formula & symmetry & case & method & remark & result \\
\hline
gaseous Cu(acac)(C2Me2) & - & name: (acetylacetonato)(2-butyne)copper & binary-encounter-Bethe (BEB) theory on G0W0 levels//ωB97X-D3(BJ) & not checked against measurements & peak total electron-impact ionization cross section 29.7 Å²; electron energy at the peak of the ionization cross section 85 eV \\
Cu substituting for Si at the coincidence interface of tetragonal MoSi$_{2}$(110) with O-terminated α-quartz SiO$_{2}$(0001) & - & one solute atom per 1.59 nm², matched at 9:7 surface cells, rotated by 19°, SiO2 strained by 4.4% and 4% & RPBE & the same calculation in r2SCAN missed its lab check; an idealized interface, with no sites tried inside the SiO2; the partner has distorted; the fracture surfaces are metastable; the conductor would break within itself first; the bare oxygen-rich face may have a lower form & Rice-Wang change in the work of separation per solute atom (negative if embrittling) (solute on the MoSi2 fracture surface) -0.94 eV \\
bare β-Ga2O3(010) & - & surface Ga atom (bonded to 3 O, and to O of the adsorbate; level with the adsorbate-free surface's top heavy atom; one of 2 alike) beside reacted H2O2 (split into O2 (on Ga) and 2 × H (on O)), coverage 0.73 per nm² & PBEsol ΔSCF on r²SCAN+rVV10 geometries & its lab check passed, but had no case like this; the surface is metastable, as it has a lower form; its calibration, in a metal, may not carry over; other products may be lower & core-level Ga 2p3/2 binding energy (from the vacuum level of the adsorbate-free surface, calibrated to one measured line) 1123.21 eV \\
α-Al$_{2}$O$_{3}$ & R-3c & Co-for-Al substitution, net spin 0 μB at charge 0 and 1 μB at charge -1, in a metastable form at charge -1 & HISS & a lower electronic state was found & mass-weighted displacement ΔQ between the charge states (0/-1) 1.48 amu^½ Å; largest displacement of an atom between the charge states (0/-1) 0.14 Å \\
breakup of surface-bound SiCl$_{2}$N(CH$_{3}$)$_{2}$ into an adsorbed SiClN(CH$_{3}$)$_{2}$ fragment and one chlorine adatom on the scandium/silicon-terminated (010) face of ScSi (c the shortest axis, b the longest) & - & - & r²SCAN+rVV10//rev-vdW-DF2 & the same calculation in rev-vdW-DF2 missed its lab check; the saddle has no imaginary mode on a rigid slab & activation barrier from the adsorbed reactant 0.01 eV \\
amorphous In-Ga-O with In:Ga = 2:1 & - & O atom (of a hydroxyl; neighbours Ga at 1.93 Å (which has 5 O), In at 2.34 Å (6 O), In at 2.40 Å (5 O); H at 0.984 Å; 0.98 Å from the defect) at interstitial H (charge -1; as a hydroxyl; nearest metals Ga at 2.4 Å, In at 2.5 Å, In at 2.7 Å, In at 2.9 Å and In at 3.0 Å) & HSE06 on r²SCAN geometries & such values missed their lab check; a learned potential made the glass; the structure isn't a minimum in HSE06; it may ionize in a larger cell; metals trap two of the electrons, and in HSE06 such forms are almost never as stable as charge +1 & quadrupole coupling C_Q of ¹⁷O -5.59 MHz; field-gradient asymmetry η 0.75 \\
CuPd & Pm-3m & in tension along [100], other stresses relaxed & RPBE & the same calculation in r2SCAN missed its lab check; so low a stress is rough, and there may be a later peak; in r2SCAN an instability sets in before the peak & ideal tensile strength (first peak of the true stress) 1.26 GPa \\
NiF$_{2}$ (110) & - & reaction Ni* + PMe3(g) → Ni(PMe3)* at a top Ni atom (originally bonded to 5 F), 1.20 nm² cell & HSE06-D3(BJ)//r²SCAN+rVV10 & not checked against measurements & reaction energy of the ligand's uptake -2.07 eV \\
a-SiO$_{2}$ surface with an areal OH density of 4.1 × 10¹⁴ cm⁻² & - & reaction (O)2BCl* + H2O → (O)2B(OH)* + HCl (co-reactant's ligand exchange; following O-H* + BCl3 → O-BCl2* + HCl and then O-H* + O-BCl2* → (O)2BCl* + HCl; the grafted B is bonded to two O of the surface), 1.45 nm² cell & transition-state theory on HSE06-D3(BJ)//r²SCAN+rVV10 with a ωB97M-V cluster correction & r2SCAN+rVV10 missed its lab check on barriers; one patch of a glass that a learned potential made & log10 of the rate of crossing the barrier in s⁻¹ (from the gas at 1 Torr, per free site, 100 °C) -1.0; log10 of the rate of crossing the barrier in s⁻¹ (from the gas at 1 Torr, per free site, 200 °C) -0.7; log10 of the rate of crossing the barrier in s⁻¹ (from the gas at 1 Torr, per free site, 300 °C) -0.5; log10 of the rate of crossing the barrier in s⁻¹ (from the gas at 1 Torr, per free site, 400 °C) -0.4; log10 of the rate constant of crossing the barrier in s⁻¹ (from the adsorbed state, 100 °C) 6.4; log10 of the rate constant of crossing the barrier in s⁻¹ (from the adsorbed state, 200 °C) 7.6 \\
monoclinic (P21/c) Hf0.5Zr0.5O2 with Y on 12.5% of the cation sites and F on 6.25% of the anion sites & - & stress-free, one quasi-random Hf14Zr14Y4O60F4 cell & r²SCAN+rVV10 & - & mean static permittivity (at fixed strain) 17.5; lowest principal static permittivity (at fixed strain) 14.9; middle principal static permittivity (at fixed strain) 18.4; highest principal static permittivity (at fixed strain) 19.3 \\
MgZn$_{7}$Se$_{8}$ & F-43m & N-for-Se substitution, an ordered alloy, on the 16e site with 3 Zn + 1 Mg neighbours at a mean 2.47 Å & DD-RSH-CAM & a lower state may be missing; a charge may not be stable; this method missed its lab check on levels & zero phonon line (electron capture at charge 0) 2.80 eV; relaxation energy (electron capture at charge 0) 2.14 eV; mean phonon energy (electron capture at charge 0) 16 meV; lower bound on the Huang Rhys factor (electron capture at charge 0) 136.6; classical barrier to nonradiative capture (electron capture at charge 0) 0.05 eV \\
amorphous In-Ga-Zn oxide (In:Ga:Zn = 1:4:1) & - & O atom (bonded to 1 In, 1 Ga and 1 Zn; 3.31 Å from the defect) at an O vacancy holding one H (charge +1; as H on metal; the missing O was bonded to 1 In, 1 Ga and 1 Zn; nearest metals Ga at 1.9 Å, In at 2.2 Å, Zn at 2.2 Å, Ga at 3.4 Å and Ga at 3.6 Å) & LAK on r²SCAN geometries & such values missed their lab check; a learned potential made the glass & quadrupole coupling C_Q of ¹⁷O 5.55 MHz \\
interstitial O near the interface of Al2SiO5 on GaN(0001) & - & 1.3 Å into the GaN from interface 2, the N face, (000-1), of GaN against Al2SiO5, bonded to 4 Ga at charge +2, bonded to 3 Ga at charge -2 & HSE06 & one site in one model; includes a wider rearrangement of the stack; this method missed its lab check & effective correlation energy U (charge 0) 1.60 eV; effective correlation energy U (charge -1) -0.39 eV \\
monoclinic ZrO$_{2}$ & - & Fe-for-Zr substitution, net spin 5 μB at charge -1 and 4 μB at charge -2 & DD-r²SCAN & such values missed their lab check & vertical emission energy if radiative (electron capture at charge -1) 1.07 eV; vertical photoionization energy (electron release from charge -2) 3.02 eV \\
4H-SiC & P63mc & F on C's site next to Sc on Si's site, 4H polytype, charge +1, spin 1/2, on the hexagonal site of C and the quasi-cubic site of Si, about Cs symmetry, nucleus: Si with 3 C at 1.85 to 1.86 Å, with the most spin & r²SCAN on HSE06 geometries & the isotropic part lacks core polarization & isotropic ²⁹Si hyperfine coupling a -247 MHz; axial ²⁹Si hyperfine coupling b (A∥ = a + 2b) -59.5 MHz \\
solid Fe(C7H3N2)(C5H5) (C7H3N2 has SMILES N#CC1=CC=CC1=C=[N-]) & - & molecular crystal, space group P21/m, 2 formula units per primitive cell & rev-vdW-DF2 & this method missed its lab check on differences between like compounds & change in zero-point energy on sublimation -3.8 kJ/mol \\
oxygen vacancy near the interface between Al$_{2}$O$_{3}$ and In-terminated InP(001) & - & 0.1 Å into the amorphous Al2O3 from interface 1, the upper cation-terminated (001) face of InP against Al2O3, total charge 0, reaction: the O vacancy + H2 → 2 H on its cations & r²SCAN+rVV10 & one path at one site in one model; not checked against measurements & forward barrier 0.91 eV \\
amorphous Ga-Zn oxide (Ga:Zn = 5:1) & - & O atom (bonded to 3 Ga; 2.96 Å from the defect) at an O vacancy (charge +2; the missing O was bonded to 3 Ga; nearest metals Ga at 1.9 Å, Ga at 2.6 Å, Ga at 2.8 Å, Ga at 3.0 Å and Ga at 3.0 Å) & HSE06 on r²SCAN geometries & such values missed their lab check; a learned potential made the glass; includes a lasting rearrangement of the glass & quadrupole coupling C_Q of ¹⁷O 4.55 MHz \\
CoSi$_{2}$ & Fm-3m & (111) cleavage with S replacing Si atoms at the fracture plane, fluorite-type structure, 2.05 S per nm² or 1 per 4 primitive cells of the plane, neutral cell, cut between atomic planes 1.53 Å apart, with Si outermost on both sides & r²SCAN & - & rigid separation energy (at a rigid opening of 2.2 Å) 2.721 J/m²; rigid separation energy (rigidly separated, far apart) 2.863 J/m² \\
MgO & Fm-3m & F on O's site next to Ga on Mg's site, charge +1, spin 1/2, about C4v symmetry, nucleus: Mg with 6 O at 2.07 to 2.11 Å, 4.24 Å from the atom with the most spin, mean of 4 alike & HSE06 & this charge is never the stable one; the isotropic part lacks core polarization & principal ²⁵Mg hyperfine value (smallest in size) -4.41 MHz; principal ²⁵Mg hyperfine value (middle in size) -4.41 MHz; principal ²⁵Mg hyperfine value (largest in size) -5.35 MHz \\
bare Ir(111) & - & ordered monolayer of the alcohol C4H10O (R-OH → RO* + ½ H2, R = butyl), 4.49 molecules per nm², 2 per cell & rev-vdW-DF2 & not checked against measurements; a thicker slab probably binds a little more strongly & reaction energy per molecule (from the uncoated surface and the gas, negative if favourable) -0.29 eV; reaction energy per area (from the uncoated surface and the gas, negative if favourable) -1.3 eV/nm² \\
gaseous RuO2F & - & name: fluorodioxoruthenium & G0W0@ωB97X-D3(BJ)//ωB97X-D3(BJ) & not checked against measurements & binding energy of occupied level 1 (counted from the highest, with levels of like energy grouped) 10.6 eV; binding energy of occupied level 2 (counted from the highest, with levels of like energy grouped) 10.9 eV; binding energy of occupied level 3 (counted from the highest, with levels of like energy grouped) 11.2 eV; binding energy of occupied level 4 (counted from the highest, with levels of like energy grouped) 13.2 eV; binding energy of occupied level 5 (counted from the highest, with levels of like energy grouped) 13.8 eV; binding energy of occupied level 6 (counted from the highest, with levels of like energy grouped) 14.0 eV \\
elementary step AlH(CH$_{3}$)$_{2}$* → AlH(CH$_{3}$)* + CH$_{3}$* on the Al/Ir termination of IrAl(110) in the presence of 15.6 preadsorbed Ir atoms/nm² & - & 1.02 nm² cell & RPBE//rev-vdW-DF2 & further bonds break past the saddle & energy of the transition state relative to the gas-phase reactant -1.96 eV \\
V_Si(H)_3 complex in the near-interface region of Si$_{4}$O$_{5}$N$_{2}$ on Si(001) & - & 3.4 Å into the Si from interface 1 & HSE06 & one site in one model; this method missed its lab check & isotropic Si-29 hyperfine coupling of the atom with the most spin (charge state 0) -285.3 MHz \\
a single In adatom on Si(111), with one F on each top Si atom & - & - & r²SCAN+rVV10 & may depend on the cell and k-mesh; an idealized termination & distance to the nearest F atom (at its lowest site) 2.52 Å; height above the clean surface's outermost atom (at its lowest site) 1.45 Å; magnitude of its Hirshfeld spin moment (at its lowest site) 0.00 μB \\
acid hydrolysis of the Si–Ge bond in the SiGe cluster model SiH$_{3}$-GeH$_{3}$ by aqueous H$_{3}$O⁺ & - & 3 further explicit waters, etchant at 1 mol/L, direct path with no adduct & ωB97M-V/SMD//B3LYP-D4 & this method missed its lab check; probably too high, as the hydronium must stay beside the bond & electronic energy of the reactant complex relative to the separated reactants -19.8 kJ/mol; electronic energy of the transition state relative to the separated reactants (Si-O forms, Si-Ge breaks and 2 H transfers) 108.0 kJ/mol; electronic energy of the product complex relative to the separated reactants -65.2 kJ/mol \\
wurtzite ZnO(10-10) face after fluorination to 11.9 F atoms per nm² & - & surface O atom (bonded to 3 Zn, and to Zr of the adsorbate; 1.7 Å below the adsorbate-free surface's top heavy atom) beside reacted ZrCl4 (split into Cl3F2Zr (with F2 from the slab, on O and Zn) and Cl (on Zn)), coverage 0.75 per nm² & r²SCAN ΔSCF on r²SCAN+rVV10 geometries & its lab check passed, but had no case like this; the surface is metastable, as it has a lower form; other products may be lower & core-level O 1s binding energy (from the vacuum level of the adsorbate-free surface, calibrated to one measured line) 537.49 eV; core-level O 1s binding-energy shift (relative to the substrate's own line) 0.31 eV; initial-state part of the O 1s shift (relative to the substrate's own line) 0.11 eV; final-state (screening) part of the O 1s shift (relative to the substrate's own line) 0.20 eV \\
a-InGaZnO (In:Ga:Zn = 2:3:1) & - & H atom (of a hydroxyl; nearest O at 0.974 and 2.02 Å; its O has In at 2.20 Å (which has 6 O), In at 2.22 Å (6 O)) at interstitial H (charge +1; as a hydroxyl; nearest metals Ga at 2.6 Å, In at 2.7 Å, In at 2.7 Å, Zn at 3.2 Å and Ga at 3.2 Å) & r²SCAN & such values missed their lab check, which had only other elements; a learned potential made the glass; includes a lasting rearrangement of the glass & quadrupole coupling C_Q of ²H 0.273 MHz; field-gradient asymmetry η 0.06 \\
InP & - & pair made of a Be-for-In substitution and antisite P on the In sublattice, charge +1, Cs symmetry, local vibrational mode: the 14th highest of 14 found about its light atoms, in a phonon gap & r²SCAN & its lab check passed, but had no case like this; further local modes may be missing; the cell may be too small & harmonic wavenumber 189 cm-1 \\
the reactant complex of the gas-phase silylation NiCl2 + Si2Cl6 → Ni(SiCl3)Cl + SiCl4 & - & triplet & r²SCAN-D4//ωB97X-D3(BJ) & not checked against measurements & enthalpy at 298 K relative to the separated reactants -29.5 kJ/mol \\
short-circuited IrAl(110)/wurtzite AlN(0001)/IrAl(110) capacitor & - & 8 cation planes thick, CsCl-type IrAl strained to fit the film, abrupt single-domain model, polarized from bottom to top, with one N vacancy in the outermost layer at the bottom interface, one per 83 Å², neutral cell, planes counted from the interface that the polarization points away from & r²SCAN+rVV10 & not checked against measurements; the electrode is strained by up to 5.8%; an electrode reconstructed & out-of-plane polar cation-anion offset in cation plane 1 0.53 Å; out-of-plane polar cation-anion offset in cation plane 2 0.59 Å; out-of-plane polar cation-anion offset in cation plane 3 0.59 Å; out-of-plane polar cation-anion offset in cation plane 4 0.59 Å; out-of-plane polar cation-anion offset in cation plane 5 0.59 Å; out-of-plane polar cation-anion offset in cation plane 6 0.59 Å \\
shorted Hf$_{0.5}$Zr$_{0.5}$O$_{2}$-based FeCAP (Pca21 phase, (111) orientation) with Pt(111) electrodes & - & 6 cation planes thick, ordered alloy, fcc Pt strained to fit the film, abrupt single-domain model, polarization counted from cubic fluorite, with Al in place of all the outermost cations and 1/2 O removed for each outermost cation at its top interface & TASK on r²SCAN+rVV10 geometries & not checked against measurements; an electrode reconstructed & difference between the polarities in the two interfaces' mean electron barrier (polarized up minus down) 0.34 eV \\